Simulation summary

## chalcopyrite-type CuPN2, temperature: 300
PBEsol results
largest eigenvalue of the κ_l tensor at 300 K (Peierls–Boltzmann equation, DFT-PBEsol): 17.14 W/mK
smallest principal value of the PBEsol BTE lattice thermal conductivity tensor at 300 K: 13.53 W/mK
κ_L,max/κ_L,min at 300 K from the PBEsol phonon BTE: 1.27
average κ_L at 300 K without isotope scattering (PBEsol, phonon BTE): 14.79 W/mK
phonon ⟨Γ/ω⟩ at 300 K (PBEsol, BTE): 2.3 %
thermal-conductivity-weighted median phonon mean free path Λ_50 at 300 K (Boltzmann transport, PBEsol): 259.4 nm

## NaPdH2 (space group No. 123)
phonons alone in PBEsol, at 300 K results
electron MFP at 300 K: 36.5 nm

## Pd5SnAs (space group P4/mmm)
anisotropic Eliashberg theory in PBEsol results
superconducting critical temperature T_c (anisotropic Migdal–Eliashberg): 0.0 K

## Na2CuSbCl6 (space group No. 146)
r²SCAN+rVV10 results
volume per atom: 25 A^3/atom

## YMgCd2 (space group No. 225)
r²SCAN results
magnetization M: 0.0 μB per atom

## Li2Te (space group No. 129)
r²SCAN+rVV10 results
mass per unit volume: 3.68 g/cm^3
E_hull (compound itself excluded from the hull): 58 meV per atom
cohesive energy per atom: 3.04 eV atom⁻¹
lab value: Li2Te (Fm-3m): cohesive energy 2.97 eV per atom (heats of formation); Li2Te (fluorite, Fm-3m): density 3.39 g/cm³ (X-ray)

## Li2ZnAl (space group F-43m)
phonons alone in r²SCAN, at 300 K results
electron mean free path λ at 300 K (r2SCAN): 18.1 nm

## K3Sc(BO3)2 (space group No. 164)
r²SCAN, of the electrons alone, at long wavelengths results
index of refraction (n): 1.667
n_max − n_min: 0.133